DFT results

formula, case, method, remark, quadrupole coupling C_Q of ¹⁷O [MHz], field-gradient asymmetry η
amorphous InGaZnO4 (cooled at 3 K/ps), "O atom (neighbours Ga at 1.88 Å (which has 4 O), Ga at 2.03 Å (5 O), In at 2.12 Å (5 O); 2.09 Å from the defect) at an O vacancy (charge +2; the missing O was bonded to 1 In, 1 Ga and 2 Zn; nearest metals Ga at 1.9 Å, In at 2.1 Å, Zn at 2.5 Å, Zn at 2.5 Å and In at 3.7 Å)", HSE06 on r2SCAN geometries, such values missed their lab check; a learned potential made the glass, 4.57, 0.69